RbK2PuI6 [R3] by r2SCAN+rVV10 => magnetic moment on the plutonium atom 4.93 Bohr magnetons
C14H8S4 [P-1, no. 2] by r2SCAN => r2SCAN band gap without spin-orbit coupling 2.03 eV
LiInUBr6 [P-31c, no. 163] by r2SCAN+U => effective mass of conduction electrons within the a–b plane 14 mₑ, electron mass parallel to the c-axis 22 mₑ
Cs2MnVS4 [Fddd, no. 70] by r2SCAN+rVV10 => electron DOS mass mde 2.8 mₑ, electron effective density of states (Nc) at room temperature 1.2e+20 cm^-3, gap to the next-higher conduction band in the same spin channel 0.00 eV, energy separation to the opposite-spin conduction band minimum 0.67 eV, mh 3.6 mₑ, hole density-of-states effective mass 5.6 mₑ